Simulation summary

Calculations on Ca₃YAl₈ (R3m, No. 160) with r2SCAN meta-GGA yield a mean Bader charge (Ca) of 1.26 e, a mean Bader charge (Y) of 1.43 e and a mean Bader charge (Al) of -0.65 e.